{"formula": "grain-boundary S in bcc Mo (Σ5 (001) twist)", "case": "solute concentration per unit boundary area: 1.01 nm⁻²", "xc": "DFT (PBEsol)", "remark": "the same calculation in r2SCAN missed its lab check", "segregation energy from its most stable site in bulk Mo (negative if bound) (most stable site) [eV]": -2.34}